First-principles data

1. wurtzite gallium(III) nitride, B dopant on a Ga site next to a Ga interstitial, defect charge +1, Cs point symmetry: PBEsol at r2SCAN's lattice boron–nitrogen bond distance in the defect center 1.284 Å
2. orthorhombic AlCu3 (Pmmn), freestanding 1.47-nm-thick (100)-oriented thin film, 7 atomic planes, setting with b longer than a, at 300 K, conduction along [001]: PBEsol on rescaled r2SCAN geometries (remark: not checked against measurements) Sharvin conductance per unit width 16.9 G₀/nm, ballistic conductance per unit cross-sectional area 0.894 ×10¹⁵ S/m², ballistic G/A as a fraction of the bulk value 0.934, conductivity relative to bulk at the same constant relaxation time 0.855
3. rutile titania (P4_2/mnm), Tc dopant on a Ti site, charge -1, spin 1, about D2h symmetry, nucleus: Ti with 6 O at 1.86 to 2.05 Å, 2.84 Å from the atom with the most spin, mean of 2 alike: PBEsol on HSE06 geometries (remark: not checked against measurements) quadrupole coupling constant eQV_zz/h for titanium-47 17.3 MHz
4. amorphous In-Zn oxide (In:Zn = 2:1), 12 O atoms (those within 4 Å of the defect) at an O vacancy holding one H (charge +1; as H on metal; the missing O was bonded to 2 In and 1 Zn; nearest metals Zn at 1.8 Å, In at 2.1 Å, In at 2.6 Å, In at 3.7 Å and Zn at 3.8 Å): r²SCAN (remark: not checked against measurements; a learned potential made the glass; includes a lasting rearrangement of the glass; without the cell's charged background, about 0.2 eV higher per unit of positive charge) average defect-induced change in the initial-state O 1s binding energy of the same atoms 0.07 eV
5. orthorhombic HfO2 (hafnium dioxide) (Pca2_1), C dopant on an O site next to a F dopant on an O site, charge +2, spin 1/2, on the O site with 3 Hf at a mean 2.10 Å and the O site with 3 Hf at a mean 2.10 Å, about C1 symmetry, nucleus: C with 1 O at 1.43 Å and 4 Hf at 2.17 to 2.85 Å, part of the defect and with the most spin: DD-PBE0 on HSE06 geometries (remark: the electron may be partly the host's own) ¹³C isotropic hyperfine parameter a_iso 32.4 MHz, ¹³C anisotropic hyperfine parameter b (A∥ = a + 2b) 57.3 MHz, Voronoi atomic spin population ρ 0.624 electrons
6. amorphous Ga-Zn-O with Ga:Zn = 2:1, O atom (bonded to 2 Ga and 1 Zn; 2.68 Å from the defect) at an O vacancy (charge 0; the missing O was bonded to 3 Ga; nearest metals Ga at 1.6 Å, Ga at 1.7 Å, Zn at 3.4 Å, Zn at 3.4 Å and Ga at 3.5 Å): r²SCAN (remark: such values missed their lab check; a learned potential made the glass; includes a lasting rearrangement of the glass) ¹⁷O quadrupolar coupling constant C_Q 5.11 MHz, ηQ 0.16
7. 2H-MoS2 (P63/mmc), Cl on S's site next to N on S's site, 2H polytype, at the measured lattice, charge 0, C3v symmetry, local vibrational mode: the 3rd highest of 3, mostly of atoms other than the defect's N, in a phonon gap: PBEsol (remark: its lab check passed, but had no case like this) wave number within the harmonic approximation 252 cm-1
8. interfacial diffusion of Al at the Cu(111)/Ru(0001) coincidence interface, 13:12 interface supercell, azimuthal rotation 16.1°, misfit strain of -2.7% and -2.7% taken up by Ru: RPBE (remark: the same calculation in r2SCAN missed its lab check; an idealized interface) energy of Al in the substitutional position above its ground-state configuration there 0.00 eV, relative stability of the Al_Cu–V_Cu pair (energy above the most stable Al state there) 0.72 eV, ΔE of the Al interstitial or interstitialcy vs. the most stable Al configuration there 1.68 eV
9. bilayer of GaSe-type Ga2SeTe (Se-Ga-Ga-Te from the bottom) in AbbA BaaB stacking, atomic planes listed from the bottom, A/B/C for anions and a/b/c for cations: optB86b-vdW (remark: not checked against measurements) valence band edge Ev relative to the vacuum above the top surface -4.926 eV, conduction band edge with respect to the vacuum level above the slab -4.072 eV
10. hydrolysis of B-N in B(NH2)(OH)-NHB(NH2)2 (boron nitride cluster model) by H2O, H3PO4-assisted, in aqueous solution, 3 extra explicit H2O, [etchant] = 1 M, associative pathway: PBE0-D3(BJ)/SMD//B3LYP-D4 (remark: this method missed its lab check) ΔGRC relative to isolated reactants (T = 25 °C) 2.5 kJ/mol, ΔG for forming the first intermediate, an adduct, from the separate reactants at 25 °C -9.2 kJ/mol, free energy of intermediate 2 (an adduct) with respect to the isolated reactants at 25 °C -23.4 kJ/mol, relative Gibbs energy of the third transition state (hydrogen transfer, 25 °C, separated reactants = 0) -11.1 kJ/mol, relative Gibbs energy of intermediate 3 (adduct, 25 °C, separated reactants = 0) -37.5 kJ/mol, free energy of the B–N bond-breaking transition state TS4 relative to the isolated reactants at 25 °C -5.3 kJ/mol
11. bare Al(111), ordered monolayer of the thiol C6HF5S (R-SH → RS* + ½ H2, R = pentafluorophenyl), 3.63 molecules per nm², 2 per cell: r2SCAN+rVV10 on rev-vdW-DF2 geometries (remark: this kind of calculation missed its lab check; such changes were mostly too negative; a thicker slab binds a little more weakly) ΔΦ 0.78 eV
12. alpha-Al2O3 (R-3c), C on O's site, net spin 0 μB at charge +6 and 1 μB at charge +5, in a metastable form at charge +5: HISS (remark: it has rearranged away from the named sites; one charge is never the lowest (negative U); the same atoms are lower as another defect; an unsure charge correction; such values missed their lab check) free-to-bound emission linewidth at 0 K (electron capture in charge state +6) 0.76 eV, FWHM at 0 K of the luminescence from hole capture by a centre of charge +5 0.74 eV
13. polar Pca2₁ ZrO2 containing Nd on 6.25% of cation sites together with compensating O-site vacancies on 1.56% of O sites, (111) film, εxx = εyy = -2%, single SQS cell (Zr30Nd2O63): LDA (remark: not checked against measurements) unit-cell parameter a 5.166 Å, b-axis lattice parameter 5.034 Å, lattice constant c 5.066 Å
14. adsorbate-free Ru(0001), band of the C-C stretch of CH bonded to two C and Ru (mixed with the bend of CH bonded to two C and Ru; the higher in wavenumber of 2 such; one mode per cell) at the reacting site before the step C5H5* + H* → CpH (earlier: CpH dissociates at a bond to H), in-plane cell area of 1.0 nm²: PBEsol (remark: such values missed their lab check in r2SCAN+rVV10) wave number (harmonic) 1276 cm-1
15. reaction MoO2(acac)2* → MoO2(CH3C(O)CC(CH3)O)(acac)* + H* on Mo(110) precovered with 4.6 H per nm², 1.75 nm² cell, acac: acetylacetonate: harmonic transition-state theory on rev-vdW-DF2 (remark: this method missed its lab check on clean surfaces' barriers; an adsorbed state may be short-lived; may be too fast, as any rise to the separated fragments isn't counted) log10 of the forward rate coefficient in s⁻¹ at 200 °C 7.0, log10 of the forward rate coefficient in s⁻¹ at 300 °C 8.1, log10 of the forward rate coefficient in s⁻¹ at 400 °C 8.8
16. a-HfO2 on a-Al2O3, Al atom (bonded to 5 O at 1.84 to 1.93 Å; 4.0 Å from the defect's centre; 5.0 Å into the amorphous Al2O3 from the other interface) at interstitial H (charge +1; 4.9 Å into the amorphous Al2O3 from the interface) in a stack: r2SCAN ΔSCF on HSE06 geometries (remark: atoms' shifts narrowly missed their lab check; one small model of the interface; the frozen core made Al's shifts 12% off in test molecules) change in the same atom's Al 2p binding energy on introducing the defect 0.73 eV